crystal	space group	case	functional	electron affinity [eV]
monoclinic Ag2GeHgS3Te (010)	Cm, No. 8	12.0 Å thick film	r2SCAN+D3(BJ)	4.73
tetragonal Al2SrTe4 (100)	I422, No. 97	12.3 Å thick film	HSE	3.49
rhombohedral GeSeSnTe (010)	R3m, No. 160	10.4 Å thick film	LDA	4.39
monoclinic Br4InOTa	C2, No. 5	atomically thin sheet, 1L nanosheet	HSEsol+SOC	5.02